First-principles data

DFT-r2SCAN gives Ga7PAs4Sb2 [R3m] a lattice constant a of 4.083 angstrom, a c-axis lattice parameter of 70.05 angstrom, a calculated density of 5.234 g/cm3 and a mean nearest-neighbour (NN) spacing of 2.461 angstrom.
DFT-PBEsol predicts that In2GaAl3Sb6 [P-4m2] has a vt (polycrystal) of 2.287 km s⁻¹ and an elastic Debye temperature θD of 242.0 K.
DFT-r2SCAN predicts that CuIn2PSe2 [I-4m2] (remark: doubtful: the gap is so narrow that the bands may be crossed or inverted) has a computed direct band gap of 0.095 eV.
DFT-r2SCAN gives Pb2Mg2S3Se [Pmm2] an electron effective mass of 0.47 m_e.
DFT-PBEsol predicts that Ti3MoAl4 [C2/m] has an elastic Debye temperature θD of 466.1 K.
DFT-HSE06 predicts that ScGeSe3 [Cmc21] has a computed bandgap energy of 0.00 eV.
DFT-r2SCAN predicts that CaMg2P2 [P-3m1] (-2.4% uniaxial strain along [0001]) has an energy relative to the unstrained structure of 3.877 meV/atom and a longitudinal stress in uniaxial tension (+) or compression (−) of -2.368 GPa.
r2SCAN+rVV10 gives BaCrNiAs2 [I-4m2] (+1.2% biaxial strain in the (100) plane) (remark: doubtful) a computed bandgap energy of 0.00 eV.
DFT-PBEsol predicts that CaAl2Se4 [I422] (remark: doubtful) has a hole effective mass (harmonic mean over directions) of 0.613 m_e.
DFT-r2SCAN gives MgZnIn [P-62m] (on the lattice of MgZnAl) an average DOS within approximately ±0.2 eV of the Fermi level of 0.322 states/eV per atom.
DFT-r2SCAN predicts that ordered HgSe0.5Te0.5 [R3m] has an average volume per atom of 32.5 A^3/atom.
DFT-PBEsol gives Ca2WO5 [C2] a formation energy of -2.77 eV per atom.
DFT-PBEsol gives CaZrPbO5 [P-1] (remark: without LO-TO splitting) a maximum zone-center phonon frequency (no LO-TO splitting) of 686 1/cm.
DFT-HSE06 predicts that Cu2CaSiSe4 [I-42m] has a computed bandgap energy of 2.30 eV.
PET-MAD-S 1.6 (machine-learned potential) gives Cu3PTe4 [P-43m] a longitudinal sound speed in the polycrystalline material of 3.715 km s⁻¹, a vt (polycrystal) of 1.824 km s⁻¹ and an elastic Debye temperature θD of 206.3 K.
DFT-HSE06 gives Cu2GaBTe3Se [P1] a computed bandgap energy of 1.57 eV.
DFT-r2SCAN gives Heusler LiAg2In an average DOS within approximately ±0.2 eV of the Fermi level of 0.266 states/eV per atom, a mean carrier speed at the Fermi energy of 13.07 10⁵ m/s, a ħω_p (directional average) of 8.313 eV and a ⟨ρλ⟩ (orientational average) of 9.543 10⁻¹⁶ Ω m².
DFT-r2SCAN predicts that Ta2Mo3N5 [P-6m2] has an average volume per atom of 10.4 A^3/atom.
PET-OMat-S (machine-learned potential) predicts that ZnHgSnGeP4 [I-4] has a C44 of 47.47 GPa, a largest normal-mode wavenumber at the simulation cell's Brillouin-zone center of 357.9 1/cm, a ΔE_mix vs. I-4 Hg2SnGeP4 and I-4 Zn2SnGeP4 of 0.067 meV/atom, a Poisson's ratio (Hill) of 0.262, a longitudinal sound speed in the polycrystalline material of 4.629 km s⁻¹ and a vt (polycrystal) of 2.631 km s⁻¹.
PET-OMAD-S (machine-learned potential) predicts that AgTaCl6 [R-3] (at 1.5 GPa) (remark: without LO-TO splitting) has a maximum zone-center phonon frequency (no LO-TO splitting) of 373 1/cm.
DFT-PBEsol predicts that LiBeP [P4/nmm] (-0.75% uniaxial strain along [001]) has a hole effective mass (harmonic mean over directions) of 0.353 m_e, an energy relative to the unstrained structure of 0.323 meV/atom and a longitudinal stress in uniaxial tension (+) or compression (−) of -0.850 GPa.
DFT-r2SCAN gives CaSnSeO6 [P312] an average volume per atom of 12.6 A^3/atom.
optB86b-vdW gives NbPdAl [P63/mmc] an average DOS within approximately ±0.2 eV of the Fermi level of 0.729 states/eV per atom.
optPBE-vdW predicts that AgGaSn2 [P4/mmm] has an average volume per atom of 23.7 A^3/atom.